Computed values

YMg2Cu9 (P63/mmc), r2SCAN structure by HSE06 -> resistivity–mean free path product for transport along a, constant-λ approximation 18.0 ×10⁻¹⁶ Ω m², (ρ₀λ)_c, constant mean free path 9.06 ×10⁻¹⁶ Ω m², ρ0λ from the directionally averaged conductivity in the constant-mean-free-path approximation 13.6 ×10⁻¹⁶ Ω m²
TaN (Fm-3m), cleavage on the (110) plane, a cut that shares one atomic plane's atoms between the two sides, with N outermost on one side and Ta on the other by r²SCAN+rVV10 on r²SCAN geometries (remark: not checked against measurements; in r2SCAN the structure is unstable, or nearly so, even before it's strained; may depend on the slab's thickness; r2SCAN probably overstates the clean faces' magnetism; the clean faces are a reconstruction, which may need heat to form; the slab may have begun to change phase, so it may depend on the thickness; the slab has begun to turn into another phase) -> Griffith work of fracture after relaxation in a 1×1 in-plane cell (both fracture surfaces together) 3.09 J m⁻²
α-cristobalite SiO2(101) surface with 4.9 single silanol groups per nm², band of the Si-O stretch of OH bonded to Si (mixed with the motion of the slab's own bonds; 5 modes per cell) at the reacting site after the step O-SiMe3* + Al2Me6 → O-Al2Me5* + SiMe4 (earlier: SiMe3(NMe2) binds at O-H and loses NMe2 as HNMe2), cell area 1.6 nm² by rev-vdW-DF2 (remark: the product may have lower forms) -> average interatomic distance in the bonds that stretch 1.635 angstrom
Si(100)-(2×1) slab fully Cl-capped at the dimers, one Cl per dimer atom, etch step (*O)2(*SiCl)SiCl + Cl(g) → (*O)2SiCl2 + *SiCl• (Cl• breaking the Si-Si dimer bond; O inserted in two of its back bonds), 1.18 nm² surface cell by r²SCAN+rVV10 (remark: without the halogen atom's spin-orbit coupling) -> ΔZPE of the transition state relative to the separated reactants -0.01 eV, zero-point correction to the adsorption energy before reaction 0.01 eV